| Compound | Space group | Theory | Tr(κ_L)/3 at room temperature [W m⁻¹ K⁻¹] | Isotropic average of the lattice thermal conductivity tensor at room temperature in the absence of isotopic disorder [W m⁻¹ K⁻¹] |
|---|---|---|---|---|
| Zn₂CdSe₃ | Cmc2₁ | PET-OMat-S (machine-learned potential) | 5.600 | 5.723 |